Computed values

tetragonal Bi5InSr2 (space group I4/mmm, tetragonal), initial structure: Fmmm by DFT (PBEsol) => electronic DOS in a window of about ±0.2 eV centered on the Fermi energy 0.559 states/eV per atom, structural energy difference relative to the I4/mmm form 0.00 meV per atom
trigonal In2Zn2MgSr (space group P-3m1, trigonal) by DFT (r2SCAN) => electronic DOS in a window of about ±0.2 eV centered on the Fermi energy 0.357 states/eV per atom
UCo5Si3 (space group P4/mmm), +1.5% biaxial strain in the (001) plane by r2SCAN-L => electronic DOS in a window of about ±0.2 eV centered on the Fermi energy 0.568 states/eV per atom, spin polarization around the Fermi energy 39.11 %, max. atomic spin moment ms 1.958 μB
monoclinic AuPd3Ta4 (space group Pm, monoclinic) by r2SCAN+D3(BJ)-ATM => electronic DOS in a window of about ±0.2 eV centered on the Fermi energy 0.655 states/eV per atom
tetragonal CrW2HfN2 (space group P4mm, tetragonal) by hybrid DFT (HSE06) => electronic DOS in a window of about ±0.2 eV centered on the Fermi energy 0.227 states/eV per atom
monoclinic Sn2NbSe2S4 (space group C2/m, monoclinic) by TM => electronic DOS in a window of about ±0.2 eV centered on the Fermi energy 0.259 states/eV per atom
orthorhombic Al3PtNi2 (space group Cmmm, orthorhombic) by HISS => electronic DOS in a window of about ±0.2 eV centered on the Fermi energy 0.257 states/eV per atom
hexagonal MoNbN2 (space group P-6m2, hexagonal) by DFT (r2SCAN) => electronic DOS in a window of about ±0.2 eV centered on the Fermi energy 0.454 states/eV per atom, average Fermi velocity 4.808 10⁵ m/s, Voigt–Reuss–Hill shear modulus 195.8 GPa, Young's modulus (Voigt–Reuss–Hill average) 494.6 GPa, elastic stiffness c11 603.3 GPa, elastic stiffness c12 177.3 GPa